Simulation summary

compound; system; method; remark; result
Si(100)-(2×1), with one H on each dimer atom; "etch step (*O)(*Si)(*SiH)SiF + HF(g) + H2O(g) → (*O)(*Si)SiF2 + *SiH2 + H2O(g) (HF breaking the Si-Si dimer bond, with H2O as the proton's relay; O inserted in one of its back bonds), 1.18 nm² cell"; r²SCAN+rVV10; not checked against measurements; "coadsorption energy of the two molecules before reaction (negative = bound) -0.95 eV; overall reaction energy, separated reactants to separated products -1.94 eV; E(adsorbed products) − E(separated reactants) -2.17 eV; E_des(product) 0.24 eV"
α-cristobalite SiO2(101) with 4.9 single silanols per nm²; reaction O-H* + SiMe3Cl + pyridine → O-SiMe3* + pyridine·HCl (first ligand exchange), 1.63 nm² cell; r²SCAN+rVV10; not checked against measurements; "coadsorption energy of the two molecules prior to reaction (negative when bound) -1.42 eV; reaction energy ΔE, separated reactants → separated products -0.75 eV; E_rxn at the most stable site found (separated products vs. separated reactants) -0.84 eV; reaction energy excluding product desorption (separated reactants to adsorbed products) -1.75 eV; energy required to desorb the gaseous product 0.99 eV"
NH₂/NH-terminated β-Si₃N₄(0001) (6.0 NH₂/nm², 6.0 NH/nm²); "etch step (*N)2(*NH)GeF + HF(g) + H2O(g) → (*N)2GeF2···*NH2 + H2O(g) (HF adding across the Ge-N back bond (to *NH), with H2O as the proton's relay; Ge in place of the reacting Si atom), periodic slab with a lateral area of 1.50 nm²"; rev-vdW-DF2//r²SCAN+rVV10; not checked against measurements; "coadsorption energy E_coads of both reactant molecules (negative = bound) -1.15 eV; overall reaction energy (isolated reactants to isolated products) -0.06 eV; final-state energy relative to the separated reactants (products still adsorbed) -0.67 eV; E_des of the gaseous product 0.61 eV"